Calculated properties

PbHgTe2 [R-3m] was studied in PBE, where its volume equals 32.3 Å³ per atom.
K5SCl3 [P-62m] was studied in PET-OMAD-S (machine-learned potential), where its volume equals 41.6 Å³ per atom.
Within PBE, a sheet of AlN is found to have an ionization potential of 5.32 eV.
Within MACE-MPA-0 (machine-learned potential), Mg4Ta2S9 [P-3c1] is found to have a shear modulus (Hill average) of 15.99 GPa, a Young's modulus (Hill average) of 44.36 GPa, an elastic constant C11 of 98.24 GPa, an elastic constant C12 of 55.03 GPa, an elastic constant C13 of 41.69 GPa and an elastic constant C33 of 118.5 GPa.